Computed values

formula; space group; theory; result
CuH; P63mc; r2SCAN meta-GGA; "rms displacement of Cu along c at 298 K 0.146 Å; root mean square atomic displacement (Cu, ⊥ c, 298 K) 0.143 Å; rms displacement of H along c at 298 K 0.174 Å; root mean square atomic displacement (H, ⊥ c, 298 K) 0.164 Å"
Co3Ni; P6_3/mmc, No. 194; r2SCAN meta-GGA; "rms displacement of Co along c at 298 K 0.061 Å; root mean square atomic displacement (Co, ⊥ c, 298 K) 0.062 Å; rms displacement of Ni along c at 298 K 0.065 Å; root mean square atomic displacement (Ni, ⊥ c, 298 K) 0.062 Å"
Fe2O5Pd; C2/c, No. 15; r2SCAN+U; "r.m.s. amplitude of vibration of iron parallel to the a axis at 298 K 0.064 Å; rms displacement u_rms of Fe along [010] at T = 298 K 0.067 Å; rms displacement of Fe along c at 298 K 0.067 Å; r.m.s. amplitude of vibration of palladium parallel to the a axis at 298 K 0.055 Å; rms displacement u_rms of Pd along [010] at T = 298 K 0.049 Å; rms displacement of Pd along c at 298 K 0.051 Å"
Ca2MoO6Sc; P2_1/c, No. 14; r2SCAN+U; "r.m.s. amplitude of vibration of molybdenum parallel to the a axis at 298 K 0.055 Å; rms displacement u_rms of Mo along [010] at T = 298 K 0.055 Å; rms displacement of Mo along c at 298 K 0.054 Å; r.m.s. amplitude of vibration of oxygen parallel to the a axis at 298 K 0.081 Å; rms displacement u_rms of O along [010] at T = 298 K 0.082 Å; rms displacement of O along c at 298 K 0.083 Å"
LaMnO4; P2_1/c, No. 14; r2SCAN+U; "r.m.s. amplitude of vibration of oxygen parallel to the a axis at 298 K 0.100 Å; rms displacement u_rms of O along [010] at T = 298 K 0.109 Å; rms displacement of O along c at 298 K 0.103 Å"
Pt4Sb4Ti3; I-42m, No. 121; r2SCAN meta-GGA; "rms displacement of Ti along c at 298 K 0.069 Å; root mean square atomic displacement (Ti, ⊥ c, 298 K) 0.069 Å; rms displacement of Pt along c at 298 K 0.070 Å; root mean square atomic displacement (Pt, ⊥ c, 298 K) 0.070 Å; rms displacement of Sb along c at 298 K 0.071 Å; root mean square atomic displacement (Sb, ⊥ c, 298 K) 0.072 Å"
F6MgPt; R-3, No. 148; r2SCAN meta-GGA; "rms displacement of Mg along c at 298 K 0.087 Å; root mean square atomic displacement (Mg, ⊥ c, 298 K) 0.092 Å; rms displacement of Pt along c at 298 K 0.074 Å; root mean square atomic displacement (Pt, ⊥ c, 298 K) 0.079 Å; rms displacement of F along c at 298 K 0.114 Å; root mean square atomic displacement (F, ⊥ c, 298 K) 0.109 Å"
Sc5Si3; P6_3/mcm, No. 193; r2SCAN meta-GGA; "rms displacement of Sc along c at 298 K 0.081 Å; root mean square atomic displacement (Sc, ⊥ c, 298 K) 0.079 Å; rms displacement of Si along c at 298 K 0.104 Å; root mean square atomic displacement (Si, ⊥ c, 298 K) 0.070 Å"
AlInO4Zn; Cmcm, No. 63; r2SCAN meta-GGA; "r.m.s. amplitude of vibration of aluminum parallel to the a axis at 298 K 0.067 Å; rms displacement u_rms of Al along [010] at T = 298 K 0.061 Å; rms displacement of Al along c at 298 K 0.066 Å; r.m.s. amplitude of vibration of oxygen parallel to the a axis at 298 K 0.085 Å; rms displacement u_rms of O along [010] at T = 298 K 0.071 Å; rms displacement of O along c at 298 K 0.073 Å"
Ca2Cr2O7; P-1, No. 2; r2SCAN+U; "r.m.s. amplitude of vibration of oxygen parallel to the a axis at 298 K 0.099 Å; rms displacement u_rms of O along [010] at T = 298 K 0.107 Å; rms displacement of O along c at 298 K 0.107 Å"
CFKMnO3; P-6c2, No. 188; r2SCAN+U; "rms displacement of O along c at 298 K 0.158 Å; root mean square atomic displacement (O, ⊥ c, 298 K) 0.115 Å; rms displacement of F along c at 298 K 0.093 Å; root mean square atomic displacement (F, ⊥ c, 298 K) 0.204 Å"
AlAu2; Pnma, No. 62; r2SCAN meta-GGA; "r.m.s. amplitude of vibration of gold parallel to the a axis at 298 K 0.104 Å; rms displacement u_rms of Au along [010] at T = 298 K 0.118 Å; rms displacement of Au along c at 298 K 0.092 Å; r.m.s. amplitude of vibration of aluminum parallel to the a axis at 298 K 0.113 Å; rms displacement u_rms of Al along [010] at T = 298 K 0.106 Å; rms displacement of Al along c at 298 K 0.107 Å"
sodium bis(oxalato)borate; Cmcm, No. 63; r2SCAN meta-GGA; "r.m.s. amplitude of vibration of sodium parallel to the a axis at 298 K 0.230 Å; rms displacement u_rms of Na along [010] at T = 298 K 0.116 Å; rms displacement of Na along c at 298 K 0.159 Å; r.m.s. amplitude of vibration of boron parallel to the a axis at 298 K 0.139 Å; rms displacement u_rms of B along [010] at T = 298 K 0.096 Å; rms displacement of B along c at 298 K 0.121 Å"
lithium peroxide; Pnma, No. 62; r2SCAN meta-GGA; "r.m.s. amplitude of vibration of lithium parallel to the a axis at 298 K 0.105 Å; rms displacement u_rms of Li along [010] at T = 298 K 0.112 Å; rms displacement of Li along c at 298 K 0.104 Å; r.m.s. amplitude of vibration of oxygen parallel to the a axis at 298 K 0.089 Å; rms displacement u_rms of O along [010] at T = 298 K 0.094 Å; rms displacement of O along c at 298 K 0.090 Å"
Ga2GeMgN4; I-42m, No. 121; r2SCAN meta-GGA; "rms displacement of N along c at 298 K 0.065 Å; root mean square atomic displacement (N, ⊥ c, 298 K) 0.063 Å"
AlSb3Zr5; P6_3/mcm, No. 193; r2SCAN meta-GGA; "rms displacement of Zr along c at 298 K 0.068 Å; root mean square atomic displacement (Zr, ⊥ c, 298 K) 0.070 Å; rms displacement of Al along c at 298 K 0.077 Å; root mean square atomic displacement (Al, ⊥ c, 298 K) 0.073 Å; rms displacement of Sb along c at 298 K 0.073 Å; root mean square atomic displacement (Sb, ⊥ c, 298 K) 0.068 Å"